Computed values

Rh (Fm-3m, no. 225), free-standing (110) nanofilm (thickness 1.21 nm), 9 atomic layers, with 9.8 O atoms/nm² adsorbed in an ordered layer on the top face, 300 K, current along [1-10] | RPBE on rescaled r2SCAN geometries (remark: not checked against measurements; functionals differ widely on its moments) | ballistic-limit G/W 23.8 G₀/nm | area-normalized ballistic conductance 1.51 ×10¹⁵ S/m² | ballistic G/A as a fraction of the bulk value 0.667 | conductivity normalised by its bulk value at the same constant τ 0.436 | ballistic conductance relative to the clean film along the same crystal direction 0.899
isolated Mo atom adsorbed on Cu(100) covered by two pseudomorphic Co overlayers | transition-state theory on PBEsol (remark: not checked against measurements; functionals disagree on its spin; the added element's arrangement is assumed) | single-path hopping rate in the most favourable direction at 25 °C 14 s⁻¹ | single-path hopping rate in the most favourable direction at 100 °C 2300 s⁻¹ | single-path hopping rate in the most favourable direction at 250 °C 810000 s⁻¹ | single-path hopping rate in the most favourable direction at 400 °C 2.1e+07 s⁻¹
mixed OH- and H-terminated Ge(100)-(2×1), one of each on every dimer, OH all on one side of the dimer row, reaction O-H* + Ti(OiPr)4 → O-Ti(OiPr)3* + iPrOH (first ligand exchange), 1.28 nm² cell | HSE06-D3(BJ)//r2SCAN+rVV10 (remark: r2SCAN+rVV10 missed its lab check on barriers; crowded by its periodic images) | activation barrier relative to the adsorbed state 0.36 eV | apparent activation energy (TS relative to the separated reactants) -1.00 eV | reverse reaction barrier relative to the adsorbed product state 0.40 eV
pristine surface of amorphous InGaZnO4, Xe atom (bonded to Zn of the surface) of reacted XeF2 (split into Xe (on Zn) and 2 × F (on Ga)), coverage 0.86 per nm² | r2SCAN ΔSCF on r2SCAN+rVV10 geometries (remark: not checked against measurements; one small patch, and a learned potential made the glass; other products may be lower) | Xe 3d5/2 BE shift from Xe with 2 bonded F neighbors in XeF2 vapor -2.95 eV | Xe 3d5/2 CLS in the initial-state approximation, relative to Xe bonded to 2 F in an isolated XeF2 molecule -1.69 eV | Xe 3d5/2 BE shift due to final-state effects, referenced to Xe with 2 bonded F neighbors in XeF2 vapor -1.26 eV